Computed values

lithium orthoniobate (I4/mmm), under biaxial strain of +1.5% in the (110) plane, other dimensions fixed
functional: r2SCAN
mean distance to the nearest neighbour: 2.012 Å
shortest distance from O to its first shell of neighbours: 1.910 Å
longest distance from O to its first shell of neighbours: 2.380 Å